Formula; Space group; Functional; Remark; Maximum zone-center phonon frequency (no LO-TO splitting) [cm-1]
RhKSe₂; R3m; PBEsol; without LO-TO splitting; 237